DFT results

gold tantalum niobium sulfide Au₂TaNbS₆ in Pmc2₁, #26 by MACE-MPA-0 (machine-learned potential) (remark: doubtful: it relaxed to a cell whose proportions differ from the given one's by over 8%) → lowest optical phonon frequency at Γ (imaginary shown as negative) -25.24 cm⁻¹
indium gallium telluride InGaTe₂ in R-3m, #166 by PBEsol → lowest optical phonon frequency at Γ (imaginary shown as negative) 89.31 cm⁻¹
GeSi₁₁ in P3m1, #156 by SevenNet-l3i5 (machine-learned potential) → lowest optical phonon frequency at Γ (imaginary shown as negative) 58.27 cm⁻¹
TiSiC₂ in R3m, #160 by SevenNet-l3i5 (machine-learned potential) → lowest optical phonon frequency at Γ (imaginary shown as negative) 137.9 cm⁻¹